Calculated properties

formula  symmetry  case  method  remark  result
SiH4 adsorbed on β-Si3N4(0001) with 6.0 OH and 6.0 NH per nm²  -  coverage 0.67 per nm², intact  RPBE-D3//r²SCAN+rVV10  not checked against measurements; the surface is metastable, as it has a lower form  adsorption energy (negative if bound) -0.26 eV
Si–O scission in SiO2 by NH2OH(aq) (attacking atom: O, cluster model: SiF3-OSi(OH)3)  -  3 further explicit waters, etchant at 1 mol/L, associative path  B3LYP-D4/C-PCM  this method missed its lab check; a lower path may exist  Gibbs energy rise at 25 °C (between the two points that set ωB97M-V's barrier) 51.1 kJ/mol
fluorine substituted for one ruthenium atom 0.2 Å beneath the CsCl-type RuSi(110) surface terminated by both ruthenium and silicon  -  F relaxes off the site  rev-vdW-DF2  -  height of F above the clean surface's top atoms 1.19 Å; displacement of F from the lattice site 2.29 Å; distance from F to the nearest Si 1.67 Å; Bader charge of F -0.85 e; largest displacement of a host atom 0.20 Å
clean RuAl(110)  -  C atom (in CO; bonded to O, and to Ru of the surface; one of 2 alike) of reacted dicobalt hexacarbonyl tert-butylacetylene (split into C10H9Co2O4 (on Al and Ru), 2 × CO (on Ru) and H (on Ru)), coverage 1.00 per nm²  r²SCAN on r²SCAN+rVV10 geometries  other products may be lower  Bader charge of C (ground state) 0.83 e; Bader charge of C (with the core hole, counting its charge) 0.16 e; adsorbate's gain of Bader electrons with the core hole (which overstates the charge transfer) 1.10
Ge  Fd-3m  in compression along [100], other stresses relaxed  r2SCAN  -  transverse strain (perpendicular to the load and to [010], at 0.8% compressive strain) 0.2 %; transverse strain (perpendicular to the load and to [010], at 2% compressive strain) 0.5 %; transverse strain (perpendicular to the load and to [010], at 4% compressive strain) 1.1 %; transverse strain (perpendicular to the load and to [010], at 6% compressive strain) 1.8 %; transverse strain (perpendicular to the load and to [010], at 8% compressive strain) 2.5 %; transverse strain (perpendicular to the load and to [010], at 10% compressive strain) 3.3 %
regular carbon-carbon bond close to the polar-face 4H-SiC/SiO2 interface in model 4  -  1.1 Å into the 4H-SiC from interface 1, the Si face, (0001), of 4H-SiC against SiO2, total charge 0, reaction: C-C + H2O → C-OH + H-C  r2SCAN  one path at one site in one model; not checked against measurements  energy of the initial state relative to the neutral site alone and H2O in the gas 0.02 eV; energy of the transition state relative to the neutral site alone and H2O in the gas 3.38 eV; energy of the final state relative to the neutral site alone and H2O in the gas 1.68 eV
NH2/m-HfO2(001) (clean surface)  -  coverage 0.95 per nm², intact  ωB97M-V//r²SCAN+rVV10  not checked against measurements; the surface is metastable, as it has a lower form  adsorption energy (negative if bound) -1.52 eV
(3NH2 + NH3)/AlN(0001) with one adsorbate on each top-layer Al  -  Xe atom (no bond to the surface) of reacted XeF2 (split into Xe (with no bond to the surface), F (with no bond to the surface) and F (on Al)), coverage 1.00 per nm²  HSE06 ΔSCF on r²SCAN+rVV10 geometries  not checked against measurements; the slab has an unscreened polarization field; other products may be lower  core-level Xe 3d5/2 binding-energy shift (relative to Xe bonded to 2 F in gaseous XeF2) -5.22 eV
bare W(110) surface versus an amorphous Si3N4 surface with 4.3 NH2 per nm² and 4.3 NH per nm²  -  initial uptake of WCl5 after the inhibitor aniline (100 Pa; a layer with a one-molecule gap in each cell wherever it stays), precursor at 10 Pa  transition-state theory on r²SCAN+rVV10 (no better than guessing on published processes)  this method missed its lab check on sticking probabilities; first steps on ideal surfaces, not a film's selectivity; one patch of a glass that a learned potential made; the slab has a lower form; this approach missed its lab check on selectivity; uptake on W(110) may be too high  log10 of the uptake rate on W(110) over that on Si3N4 (250 °C) 0.0; log10 of the uptake rate on W(110) over that on Si3N4 (400 °C) 0.0; log10 of the uptake rate on W(110) over that on Si3N4 (550 °C) 0.0
ion-pair production in the gas phase (e + PbOCl → PbCl⁺ + O⁻ + e)  -  -  B2GP-PLYP-D3(BJ)//ωB97X-D3(BJ)  not checked against measurements  thermochemical threshold energy at 0 K 8.59 eV
β-Ga2O3  C2/m  As substituting for O, on the O site with 4 Ga neighbours at a mean 2.01 Å, net spin 0 μB at charge +5 and 1 μB at charge +4  HISS  it has rearranged away from the named sites; the same atoms are lower as another defect; one charge is never the lowest (negative U); an unsure charge correction; such values missed their lab check  relaxation energy (charge +5, from the geometry of charge +4) 2.21 eV; Huang Rhys factor (charge +5, from the geometry of charge +4) 47; effective phonon energy (charge +5, along the +5/+4 configuration coordinate) 45 meV; effective phonon energy (charge +4, along the +5/+4 configuration coordinate) 31 meV
nitrogen vacancy (V_N) in the vicinity of the Si3N4/Si(001) interface  -  0.2 Å into the amorphous Si3N4 from interface 2, at a site bonded to 3 Si  HSE06  one site in one model; this method missed its lab check  transition level above valence band of Si (0/-1) 0.71 eV; transition level below conduction band of Si (0/-1) 0.41 eV; transition level above valence band of amorphous Si3N4 (0/-1) 2.15 eV; transition level below conduction band of amorphous Si3N4 (0/-1) 2.29 eV
bare Cu(111) surface  -  ordered monolayer of the carboxylic acid C12H22O2 (R-COOH → RCOO* + ½ H2, R = undec-10-enyl), 4.55 molecules per nm², 1 per cell  rev-vdW-DF2  this kind of calculation missed its lab check; such tilts were far too large  tilt of the tails from the surface normal 36 degrees
a-SiBCN (8 at.% H, Si28B24N54C8H10 supercell)  -  reaction B-N + NH3 → B-NH2 + H-N of one molecule with one B-N bond, at one 1.45 Å bond picked as typical, with the attacked B bonded to 2 N and 1 C, and the leaving N to 1 B and 2 Si at angles of 104° and 116° to the bond, at the transition state  r²SCAN+rVV10  the glass is a bond-switching model; the attacked bond doesn't fully break  imaginary wavenumber with the rest of the glass held still 1279 cm-1; distance from the attacked B to the leaving N 1.65 Å; distance from the attacked B to the molecule's N 1.63 Å; distance from the molecule's N to the transferred H 1.38 Å; distance from the leaving N to the transferred H 1.23 Å
single Mo atom adsorbed on Mo(110) with 23.2 preadsorbed B atoms per nm²  -  1.12 nm² cell  rev-vdW-DF2  this method missed its lab check on clean surfaces  formation energy (against Mo(s)) -0.56 eV; change in adsorption energy from the clean surface (positive if weaker) -1.68 eV
α-cristobalite SiO2(101) slab with single (Q3) silanols at a coverage of 4.9 nm⁻²  -  Ge atom (in F3Ge; bonded to 3 F, and to O of the surface) of reacted GeF4 (split into F3GeHO (with OH from the slab, with no bond to the surface) and F (on Si)), coverage 0.61 per nm²  PBEsol ΔSCF on r²SCAN+rVV10 geometries  its lab check passed, but had no case like this; a 3p hole stands in for the 3d one; other products may be lower  core-level Ge 3d5/2 binding energy (from the vacuum level of the adsorbate-free surface, calibrated to one measured line) 39.06 eV